Computed values

According to GGA-PBEsol, the (10-10) surface of LiC6 in P6/mmm (3.7 Å film) has an average distance from each atom to its closest neighbor of 1.467 Å, a geometric slab thickness excluding atomic radii of 2.355 Å and a shortest interatomic distance of 1.289 Å. At the GGA-PBEsol level, a (1 0 0)-oriented surface of tetragonal Zn2BVAs4 in I-4 (5.3 Å film) shows an EA of 4.55 eV. At the LDA level, a (0001)-oriented surface of 4H-germanium (6.7 Å film, hydrogen-capped) shows an ionization potential of 4.61 eV. According to r²SCAN, silicon incorporated on the aluminum sublattice in cubic CoNi3Al4 in Im-3m (1 in 16) (remark: doubtful: it includes the strain energy of another functional's geometry) has a substitution energy of 0.41 eV. At the r²SCAN level, a freestanding sheet of BiSbSeTe2 (remark: doubtful) shows an ionization potential of 5.77 eV. At the GGA-PBEsol level, a neutral vacancy on the arsenic sublattice (site 5 of 5) in monoclinic InAl5PAs5 in Cm (36-atom cell) (remark: doubtful: the moment doesn't fit the electron count, so bands are partly filled on this k-mesh) shows a calculated largest eigenvalue gap in the neighborhood of the Fermi level of 0.457 eV and a calculated highest occupied to lowest unoccupied eigenvalue gap of 0.000 eV. At the GGA-PBE level, gallium incorporated on the germanium sublattice (site 4 of 5) in trigonal Ge5Si3 in P3m1 (1 in 45) shows a unit-cell parameter a of 3.974 Å, a c-axis length of 13.08 Å, a mean dopant-site bond length (CN = 4) of 2.435 Å and a relative change in mean atomic volume of -0.001 %. At the HSE06@PBE level, the (100) surface of Ga2Te5 in I4/m (11.8 Å film) shows an EA of 4.18 eV.